crystal, symmetry, functional, D(E) averaged from about 0.4 eV below to about 0.4 eV above EF [states/eV per atom]
monoclinic Al5CuNi4, No. 12, r²SCAN, 0.372